First-principles data

According to the study of a defect (r2SCAN, against HSE06's band edges), H in an interstitial position (H_i) in niobium dioxide (space group P21/c) has a ΔE_f of the defect at midgap under optimal growth conditions for its formation of 1.27 eV. At the HSE06 level, Pb2BeSi2O7 (space group P42/mnm) shows a calculated energy gap of 4.70 eV. According to PBEsol, KNbO3 (space group P21/c) (remark: with most of the surface rearranged) has an area-averaged γ of the equilibrium crystal shape (ECS) of 0.36 J m⁻², a largest {hkl} Wulff area fraction of 43 %, an equilibrium morphology flatness of 1.08, a crystal elongation from the Wulff construction of 1.85, a sphericity Ψ of the equilibrium particle shape of 0.85 and a formation energy E_f of 5 nm NPs of -2.514 eV atom⁻¹. According to HSE06, MgPtO2(OH)2 (space group C2/c) has a calculated smallest valence-to-conduction band separation at the same k-point of 4.23 eV. According to r2SCAN, a (100)-oriented Mg3Ni2Sn surface (space group Fd-3m) has an adsorption energy of intact H2 (r²SCAN) of -0.42 eV. At the HSE06 level, CsKSi2 (space group R3) shows a calculated smallest valence-to-conduction band separation at the same k-point of 1.81 eV. At the an optimally tuned hybrid with spin-orbit coupling level, Sn3SiO4(PO4)2 (space group P1) shows a calculated energy gap of 6.52 eV. According to r2SCAN+rVV10, rubidium tetrathiotungstate (space group C2/m) has a shear modulus of 7 GPa and a modulus of elasticity of 17 GPa. At the r2SCAN+U level, a (110)-oriented Mg2VF6 surface (space group P42/mnm) shows a surface energy of 0.77 J m⁻². According to r2SCAN, a (101)-oriented Zn3TaN4 surface (space group Pmn21) has a surface energy of 0.85 J m⁻². According to r2SCAN, the (100) surface of Cs2PdI2Cl4 (space group I4/mmm) has a surface energy of 0.15 J m⁻². According to r2SCAN+rVV10, without spin-orbit coupling, averaged at 300 K, over all directions, CsAg2VO4 (space group I-42m) has an average hole effective mass of 1.49 m_e. At the r2SCAN level, LuTi5Pt5AuGe6 (space group Pmm2) shows a K_0 of 152 GPa. At the r2SCAN+rVV10 level, monoclinic wolframite scandium niobate shows a cell volume per atom of 11.5 Å3/atom. According to r2SCAN+rVV10, KRhSe2 (space group R-3m) has an enthalpy of formation of -0.87 eV atom⁻¹. At the r2SCAN level, CaCu11 (space group I41/amd) shows an enthalpy of formation of -0.04 eV atom⁻¹. At the r2SCAN level, a (110)-oriented Ca3BeV12O32 surface (space group P1) (remark: may be polar) shows a surface energy of 0.59 J m⁻². According to r2SCAN+rVV10, RbNaLi6Si8O20 (space group C2/m) has an enthalpy of formation of -2.82 eV atom⁻¹. As measured, Rh (fcc, Fm-3m) has a work function of 4.98 eV (298 K). According to r2SCAN, a (331)-oriented fcc rhodium surface has a workfunction of 4.66 eV. At the r2SCAN level, Tl4Sr8AuNb11O40 (space group P4/m) shows a calculated fundamental gap including spin–orbit effects of 1.00 eV. According to r2SCAN, ThMgSbN (space group R-3m) has an enthalpy of formation of -1.22 eV atom⁻¹. At the r2SCAN+rVV10 level, nickel chromate (space group Cmcm) shows a shear modulus of 59 GPa and a modulus of elasticity of 145 GPa. At the r2SCAN level, Sr2Cu3TaO6 (space group P63/mcm) shows a shear modulus of 30 GPa and a modulus of elasticity of 82 GPa. According to r2SCAN, a (11-20)-oriented CuMgAlO3 surface (space group R3m) has a surface energy of 1.48 J m⁻². According to r2SCAN, a (20-21)-oriented Nd2CuGa3 surface (space group P6/mmm) has a workfunction of 3.59 eV. According to r2SCAN, a (105)-oriented Ta2CN surface (space group I41/amd) has a workfunction of 3.48 eV. According to r2SCAN, K3Na2Ag3Sn4O12 (space group C2/m) has a shear modulus of 38 GPa and a modulus of elasticity of 100 GPa. At the r2SCAN level, AlHf2TaN4 (space group P63mc) shows an enthalpy of formation of -1.45 eV atom⁻¹. At the DD-r2SCANH with spin-orbit coupling level, Cu2CdGeSe2S2 (space group C2) shows a calculated energy gap of 1.06 eV. At the r2SCAN level, RuV26N27 (space group P-6m2) shows a density ρ of 6.50 g/cm^3, an energy above the convex hull of competing phases of 20 meV/atom, an atomisation energy per atom of 6.03 eV atom⁻¹ and a density of states at the Fermi level of 0.10 per eV per atom. According to r2SCAN, CrFe3Co4 (space group R-3m) has a K_0 of 209 GPa. At the r2SCAN+rVV10 level, InAlO2 (space group R-3m) (remark: without spin-orbit coupling) shows a calculated energy gap of 0.00 eV.